Computed values

HSE06 with independent particles gives AgBiS₂ (P3₁21) (wavelength: 248) an absorption coefficient at 248 nm on HSE06's bands of 134.46 per μm and an electronic permittivity by independent particles on HSE06's bands of 10.38.
HSE06 with independent particles predicts that BeZn₃Al₄Sb₄Te₄ (R3m) (wavelength: 248) has an absorption coefficient at 248 nm on HSE06's bands of 145.50 per μm and an electronic permittivity by independent particles on HSE06's bands of 8.12.
HSE06 with independent particles predicts that MnAl₃Si₂As₃Se (R3m) (wavelength: 248) has an absorption coefficient at 248 nm on HSE06's bands of 126.37 per μm and an electronic permittivity by independent particles on HSE06's bands of 8.04.
HSE06 with independent particles predicts that Al₄GeSiTe₂ (I4̄2m) (wavelength: 248) has an absorption coefficient at 248 nm on HSE06's bands of 153.62 per μm and an electronic permittivity by independent particles on HSE06's bands of 9.17.
HSE06 with independent particles predicts that PbSnS₂ (R3m) (wavelength: 248) has an absorption coefficient at 248 nm on HSE06's bands of 134.34 per μm and an electronic permittivity by independent particles on HSE06's bands of 15.05.